According to DFT-PBE, MgHg (Pm-3m) has an E$_f$ of -0.23 eV/atom. In the lab, it shows a formation enthalpy of -56.3 kJ/mol for MgHg (298 K, Knudsen effusion mass spectrometry).
At the DFT-r2SCAN level, CuSbSe$_2$ (Pnma) shows a conduction-band effective mass of 0.19 m_0.